According to r²SCAN, PTe₂Ti₂ (space group R3̄m) has a root-mean-square Fermi velocity of 4.76 10⁵ m/s, a plasma frequency along a of 3.80 eV, a plasma frequency along b of 3.80 eV, a plasma frequency along c of 2.01 eV and a mean plasma frequency within the layers in r2SCAN of 3.80 eV.
At the r²SCAN level, Ta4AlC3 (space group P63/mmc) shows a root-mean-square Fermi velocity of 4.20 10⁵ m/s, a plasma frequency along a of 3.73 eV, a plasma frequency along b of 3.73 eV and a plasma frequency along c of 3.19 eV.
According to r²SCAN, 1T-silicon ditelluride has a root-mean-square Fermi velocity of 5.15 10⁵ m/s, a plasma frequency along a of 4.12 eV, a plasma frequency along b of 4.12 eV, a plasma frequency along c of 2.23 eV and a mean plasma frequency within the layers in r2SCAN of 4.12 eV.
According to r²SCAN, RuTi₃ (space group Fm3̄m) has a root-mean-square Fermi velocity of 5.11 10⁵ m/s, a plasma frequency along a of 5.07 eV, a plasma frequency along b of 5.07 eV and a plasma frequency along c of 5.07 eV.
At the r²SCAN level, Ti2Si3 (space group Fmmm) shows a root-mean-square Fermi velocity of 3.89 10⁵ m/s, a plasma frequency along a of 2.11 eV, a plasma frequency along b of 2.63 eV and a plasma frequency along c of 2.27 eV.
According to r²SCAN, Ta2CoAl8 (space group P4/mmm) has a root-mean-square Fermi velocity of 5.37 10⁵ m/s, a plasma frequency along a of 5.20 eV, a plasma frequency along b of 5.20 eV and a plasma frequency along c of 3.75 eV.
At the r²SCAN level, WC-type ZrSe (space group P-6m2) shows a root-mean-square Fermi velocity of 3.31 10⁵ m/s, a plasma frequency along a of 1.00 eV, a plasma frequency along b of 1.00 eV and a plasma frequency along c of 1.21 eV.
At the r²SCAN level, CuGaSr₂ (space group Amm2) shows a root-mean-square Fermi velocity of 4.57 10⁵ m/s, a plasma frequency along a of 5.20 eV, a plasma frequency along b of 2.52 eV and a plasma frequency along c of 1.74 eV.
At the r²SCAN level, B₂Nb₂Ta (space group P4/mbm) shows a root-mean-square Fermi velocity of 6.27 10⁵ m/s, a plasma frequency along a of 4.12 eV, a plasma frequency along b of 4.12 eV and a plasma frequency along c of 5.47 eV.
At the r²SCAN level, tetragonal NbRu shows a root-mean-square Fermi velocity of 4.78 10⁵ m/s, a plasma frequency along a of 6.31 eV, a plasma frequency along b of 6.31 eV and a plasma frequency along c of 7.10 eV.
According to r²SCAN, PtTa (space group Pmma) has a root-mean-square Fermi velocity of 5.96 10⁵ m/s, a plasma frequency along a of 4.17 eV, a plasma frequency along b of 6.71 eV and a plasma frequency along c of 3.66 eV.
According to r²SCAN, SrCaTiNbO6 (space group F-43m) has a root-mean-square Fermi velocity of 5.38 10⁵ m/s, a plasma frequency along a of 3.62 eV, a plasma frequency along b of 3.62 eV and a plasma frequency along c of 3.62 eV.
According to r²SCAN, NTa₃Zr₃ (space group Fd3̄m) has a root-mean-square Fermi velocity of 1.84 10⁵ m/s, a plasma frequency along a of 2.14 eV, a plasma frequency along b of 2.14 eV and a plasma frequency along c of 2.14 eV.
According to r²SCAN, CuIn₃Sr₂ (space group Cm) has a root-mean-square Fermi velocity of 4.37 10⁵ m/s, a plasma frequency along a of 3.05 eV, a plasma frequency along b of 4.09 eV and a plasma frequency along c of 2.75 eV.
At the r²SCAN level, CNTa₄ (space group P3̄m1) shows a root-mean-square Fermi velocity of 6.39 10⁵ m/s, a plasma frequency along a of 5.18 eV, a plasma frequency along b of 5.18 eV and a plasma frequency along c of 6.06 eV.
At the r²SCAN level, CdNd₂Ni₂ (space group P4/mbm) shows a root-mean-square Fermi velocity of 3.93 10⁵ m/s.